Formula  Symmetry  Case  Functional  Result
2H-tungsten diselenide  P6₃/mmc, #194  -  r²SCAN  mh* (Fröhlich model) 0.83 mₑ; electron Fröhlich mass 0.50 mₑ
ordered Ge₀.₂₅Si₀.₇₅  P4̄m2, #115  -  r²SCAN  mh* (Fröhlich model) 0.31 mₑ; electron Fröhlich mass 0.33 mₑ
InTeBr  P2₁/c, #14  -  r2SCAN+rVV10  distance between the nearest indium and bromine atoms 2.55 Å; distance between the nearest indium and tellurium atoms 2.79 Å
Sr2CoNbO6  Fm-3m  electrons  r2SCAN+U+SOC  600 K Seebeck coefficient when doped to 1e+18 carriers per cubic centimeter -719 μV K⁻¹; 600 K Seebeck coefficient when doped to 1e+19 carriers per cubic centimeter -521 μV K⁻¹; 600 K Seebeck coefficient when doped to 1e+20 carriers per cubic centimeter -323 μV K⁻¹; 600 K Seebeck coefficient when doped to 1e+21 carriers per cubic centimeter -128 μV K⁻¹
TaNiB₂  Pnma, #62  -  HSE06+SOC  thermopower S (undoped, T = 300 K) 3 μV K⁻¹; thermopower S (undoped, T = 600 K) 8 μV K⁻¹; thermopower S (undoped, T = 900 K) 11 μV K⁻¹
ordered Cd₀.₅Zn₀.₅Se  R3m, #160  -  r2SCAN+SOC  intrinsic a-axis conductivity normalised by the relaxation time τ at 600 K 6.8e-05 ×10¹⁸ per Ω m s; intrinsic a-axis conductivity normalised by the relaxation time τ at 900 K 0.0049 ×10¹⁸ per Ω m s; σcc/τ at zero doping and T = 600 K 5.8e-05 ×10¹⁸ per Ω m s; σcc/τ at zero doping and T = 900 K 0.0043 ×10¹⁸ per Ω m s
Sr₆YSc(BO₃)₆  R3̄, #148  -  r²SCAN  avg. on-site spring constant k of Sr 112 N/m; avg. on-site spring constant k of Y 232 N/m; avg. on-site spring constant k of Sc 293 N/m; avg. on-site spring constant k of B 621 N/m; avg. on-site spring constant k of O 299 N/m
Ge₂As₂Se₅  P3̄m1, #164  -  HSE06+SOC  intrinsic carrier concentration ni at T = 600 K 1.4e+17 cm⁻³; intrinsic carrier concentration ni at T = 900 K 2.5e+18 cm⁻³
alpha-zinc orthovanadate  -  holes  HSE06+SOC  600 K Seebeck coefficient when doped to 1e+18 carriers per cubic centimeter 699 μV K⁻¹; 600 K Seebeck coefficient when doped to 1e+19 carriers per cubic centimeter 501 μV K⁻¹; 600 K Seebeck coefficient when doped to 1e+20 carriers per cubic centimeter 308 μV K⁻¹; 600 K Seebeck coefficient when doped to 1e+21 carriers per cubic centimeter 146 μV K⁻¹
MgFeGa₄O₈  Cm, #8  -  r2SCAN+U and HSE06  frequency of the strongest IR mode 356 cm-1; IIR of the strongest band 1730 km/mol; total IR intensity 8774 km/mol; highest LO frequency of the IR-active modes 720 cm-1
ordered BaZr₀.₇₅Ti₀.₂₅O₃  I4mm, #107  -  r²SCAN  temperature derivative of the conduction band minimum energy at room temperature without thermal expansion 0.07 meV/K; CBM ZPR (fixed lattice) -165 meV; conduction band edge shift at room temperature (fixed lattice) -125 meV
Cs3SbS3  P213  at 300 K  r2SCAN+rVV10  50% thermal conductivity accumulation frequency 16 cm-1; 90% thermal conductivity accumulation frequency 43 cm-1